r2SCAN+U gives Sr<sub>4</sub>U<sub>2</sub>O<sub>9</sub> in No. 14 (remark: the magnetic order is undecided) a total magnetic moment per atom of 0.07 μB/atom.

HSE06+D3 predicts that ZnGa<sub>2</sub>SeS<sub>3</sub> in No. 62 has a computed E<sub>gap</sub> of 2.36 eV.

r2SCAN predicts that LaCuMgS3 in Cmcm has a hydrogenic donor ionization energy E<sub>D</sub> of 39.0 meV, an effective Bohr radius of a hydrogenic donor of 9.8 angstrom and a static permittivity ε<sub>s</sub> in the screened Coulomb potential of a point charge of 18.8.

an estimate of Ce³⁺'s light (r2SCAN+U ΔSCF and a learned potential's force constants) predicts that Rb5Gd2Sc3O10 in Cmcm has an estimated Stokes shift for trivalent cerium of 0.31 eV and an estimated bandwidth of each component of the Ce³⁺ emission doublet at 300 K of 244 meV.

r2SCAN+U predicts that PbCu6MnW8O32 in P1 has a largest site-resolved magnetic moment of 4.19 Bohr magnetons, a saturation magnetization of 0.00 T and an energy of the lowest non-ferromagnetic order relative to the ferromagnetic state of -5.3 meV per magnetic atom.

r2SCAN0 predicts that Sr3Y8CuF32 in P1 (remark: the magnetic order is undecided) has a total magnetic moment per atom of 0.02 μB/atom.

r2SCANh predicts that Ca<sub>7</sub>MgZn<sub>8</sub>O<sub>16</sub> in No. 31 (without spin polarization) has a computed E<sub>gap</sub> of 3.29 eV.

r2SCAN gives Nb<sub>7</sub>VN<sub>12</sub> in No. 6 a modulus of rigidity (G) of 166 GPa and a Young's modulus of 424 GPa.

r2SCAN predicts that a scheelite-type lutetium arsenate(001) slab has a VBM depth below vacuum of 7.82 eV.

r2SCAN+rVV10 gives KNiGe in No. 129 a computed E<sub>gap</sub> of 0.00 eV.

rev-vdW-DF2 gives Tl<sub>2</sub>CaTe<sub>2</sub> in No. 166 an E<sub>f</sub> of -0.81 eV/atom.

HSE06 gives TbRhO3 in P21/m (remark: 4f levels left out) a computed E<sub>gap</sub> of 2.53 eV.

r2SCAN predicts that iridium oxide (IrO<sub>2</sub>) in No. 87 has a surface energy weighted by Wulff facet area fractions of 1.21 J m⁻², a flatness of the minimum-surface-energy crystal shape of 1, an equilibrium crystal shape (ECS) elongation of 1.39 and an E<sub>f</sub> of a 5 nm nanoparticle of -0.665 eV/atom.

r2SCAN gives TaNbS in No. 123 a mean atomic volume of 17.5 Å3/atom.

r2SCAN+rVV10 gives InMoAs<sub>22</sub>Te<sub>12</sub>Se<sub>24</sub> in No. 6 a largest site-resolved magnetic moment of 1.98 Bohr magnetons, a saturation magnetization of 0.00 T and an energy of the lowest non-ferromagnetic order relative to the ferromagnetic state of -5 meV per magnetic atom.

HSE06 predicts that Ca<sub>3</sub>Ta<sub>4</sub>O<sub>12</sub>F<sub>2</sub> in No. 166 has a mean atomic volume of 13.5 Å3/atom.

r2SCAN+rVV10 gives MgAl2Te4 in R-3m a computed direct band gap of 1.16 eV.

r2SCAN predicts that LiAgAl2TiSi3O12 in P21 has a mass per unit volume of 3.67 g/cc, a decomposition energy ΔE<sub>d</sub> (compound minus competing phases) of 38 meV per atom and a crystal binding energy relative to isolated atoms of 6.09 eV/atom.

r2SCAN gives Ti<sub>4</sub>MoN<sub>4</sub> in No. 87 a mean atomic volume of 10.4 Å3/atom.

r2SCAN gives Au<sub>5</sub>Zn in No. 12 an E<sub>f</sub> of -0.08 eV/atom.

r2SCAN predicts that MgGa<sub>2</sub>SiN<sub>4</sub> in No. 121 has a mass per unit volume of 4.69 g/cc, a decomposition energy ΔE<sub>d</sub> (compound minus competing phases) of 29 meV per atom and a crystal binding energy relative to isolated atoms of 4.87 eV/atom.

PET-MAD, on structures that it relaxed and DFT didn't gives a Sr<sub>3</sub>Ru<sub>8</sub>O<sub>18</sub>(001) slab in No. 12 (remark: on the O side of (001), next to O and Ru) a MLIP activation barrier E<sub>a</sub> for H<sub>2</sub> dissociation from the gas phase at MLIP-optimized geometries of 2.16 eV and a MLIP transition-state energy for H<sub>2</sub> dissociation on MLIP-relaxed structures of 2.16 eV.

an optimally tuned hybrid with spin-orbit coupling gives W3PoTe12O48 in P-1 a computed E<sub>gap</sub> of 3.40 eV.

PBEsol gives a Nd<sub>5</sub>NSe<sub>4</sub>(131) slab in No. 12 a work function Φ of 2.63 eV.